Calculations on a v_Ge⁰ center in orthorhombic In₂SnGeP₄ (Fmm2, No. 42) (32-atom cell, from the pure elements) with PBEsol (remark: doubtful) yield an energy of formation of 1.1 eV. Calculations on orthorhombic Pt₃NiPd₂Si₄ (Amm2, No. 38) with PET-OMat-S (machine-learned potential) yield a Voigt–Reuss–Hill shear modulus of 35.47 GPa, an isotropic Young's modulus in the Voigt–Reuss–Hill (VRH) scheme of 99.71 GPa, a maximum phonon frequency at Γ (simulation cell) of 410.8 cm-1, a mixing energy relative to PdNi₂Si₂ and PdPt₂Si₂ in the P4/mbm structure of 15.97 meV/atom, a ν_VRH of 0.406 and a longitudinal wave velocity of the polycrystalline aggregate of 4.436 km s⁻¹. Calculations on orthorhombic W₂Si₃Ge (Amm2, No. 38) with RPA@r2SCAN (remark: doubtful: the cell and its end members may not have kept one structure) yield a mixing energy relative to WSi₂ and WGe₂ in the Cmcm structure of 18.16 meV/atom. Calculations on Bi substituting for Sn (site 1 of 2) in SnSi3C2Ge2 (Pm) (1 in 4) with r2SCAN yield an electronic density of states near the Fermi level (within about 0.4 eV) of 0.129 states/eV per atom. With HSEsol, we obtain for tetragonal InTlF₃(100) surface (I4/mmm, No. 139) (6.5 Å film) an ionisation energy of 5.8 eV. Calculations on an Oᵢ⁰ center in cubic Ir₇V (Fm-3m, No. 225) (32-atom cell) with vdW-DF-cx yield an electronic density of states near the Fermi level (within about 0.4 eV) of 0.752 states/eV per atom. With LDA, we obtain for an Ag_Au⁰ center (next to 3 Ag, 4 Au and 5 Zn) in triclinic Zn₄Ag₄Au₅ (P-1, No. 2) (26-atom cell) (remark: doubtful) an electronic density of states near the Fermi level (within about 0.4 eV) of 0.303 states/eV per atom. Calculations on a v_K⁰ center (site 2 of 2) in trigonal Ta₂ZrK₃O₉ (P-3m1, No. 164) (45-atom cell, from the pure elements) with r2SCAN yield an energy of formation of 5.1 eV. With HSE06, we obtain for triclinic UBa₂Na₂O₂S₄ (P-1, No. 2) a calculated largest Eg near the Fermi energy of 2.699 eV and a calculated energy separation between the highest filled and lowest empty states of 2.699 eV. With HISS, we obtain for tetragonal Ga₃In(100) surface (I4/mmm, No. 139) (4.1 Å film) a calculated E_gap of 0.0 eV. Calculations on Cs2MgFeH6 (P-3m1) with SG4 yield an average ε∞ of 3.862 and a n∞ (orientational average) of 1.965. Calculations on a Bi_In⁰ center (next to 4 Ag, 3 Bi and 8 In) in orthorhombic BiIn₃Ag₂ (Fmm2, No. 42) (36-atom cell, from the pure elements) with PBEsol yield an energy of formation of 0.3 eV. Calculations on rhombohedral ScMgS₂(11-20) surface (R-3m, No. 166) (7.2 Å film) with HSE06 yield an electronic density of states near the Fermi level (within about 0.2 eV) of 0.550 states/eV per atom. Calculations on a (10-10)-oriented slab of Zr₂HfC₃ (about 11 Å thick ({211} on the underlying cubic axes), with B for the outermost C) with r2SCAN yield a calculated E_gap of 0.0 eV. With r2SCAN, we obtain for NiAs-type NiPo(10-10) surface (3.6 Å film) a nearest-neighbor distance averaged over all atoms of 2.685 Å, a height difference between the highest and lowest nuclei in the film of 2.108 Å and a shortest nearest-neighbor distance of 2.677 Å. With HSEsol, we obtain for trigonal Be₂LiNaP₂ (P-3m1, No. 164) an electron effective mass m* of 0.39 m_0. With SOGGA, we obtain for the (010) surface of Ti6WIr5 (Cmmm) (12.9 Å film) (remark: doubtful: it includes the strain energy of another functional's geometry) a specific surface energy of 2.4 J/m2. Calculations on orthorhombic Cu₅CoY₆ (Immm, No. 71) with MACE-MPA-0 (machine-learned potential) yield a wavenumber of the lowest-lying optical phonon at the Brillouin zone centre (negative if imaginary) of 43.53 cm-1. Calculations on a neutral Ga vacancy in a sheet of GaBNP (32-atom cell, from the pure elements) with MACE-MPA-0 (machine-learned potential) yield an energy of formation of 1.8 eV. Calculations on orthorhombic Ag₆Au₂Sb (Immm, No. 71) with r2SCAN+rVV10 yield a volume per atom of 18 Å³/atom. With PET-OMat-S (machine-learned potential), we obtain for a Sn_Hf center in orthorhombic Zr₃HfN₂ (Cmmm, No. 65) (1 in 4) a substitutional energy of 2.8 eV. With r2SCAN+SOC, we obtain for Ti substituting for Ta in Ta2Ir2Au (P4/mbm) (12.5% Ti) an electronic density of states near the Fermi level (within about 0.4 eV) of 0.538 states/eV per atom. With vdW-DF-C09, we obtain for a v_Se⁰ center in monoclinic TeSe₂ (C2, No. 5) (24-atom cell, Te-rich) (remark: doubtful: it includes the strain energy of another functional's geometry) an energy of formation of 1.2 eV. With PBEsol, we obtain for a Mo_Mn center in tetragonal Pt₃MnY₂Si₄ (P-4m2, No. 115) (1 in 4) an electronic density of states near the Fermi level (within about 0.4 eV) of 0.497 states/eV per atom, a spin polarisation in the vicinity of the Fermi level of -14.21 %, a total spin magnetic moment of the cell of 2.663 Bohr magnetons and a highest spin magnetic moment among all atomic sites of 2.329 Bohr magnetons.